Simulation summary

Task: estimate the HISS+SOC result for YBi₃S₄Se₂ (space group Pm, monoclinic) (remark: doubtful: it includes the strain energy of another functional's geometry).
Answer: energy of mixing from Bi2S2Se and Y2S2Se in the R-3m structure -6.601 meV/atom